Computed values

With ωB97M-V//ωB97X-D3(BJ), we obtain for gaseous CuCp(CO) (name: carbonyl(cyclopentadienyl)copper) a cation relaxation energy (E<sub>relaxed</sub> − E<sub>neutral</sub> geometry) of -0.16 eV.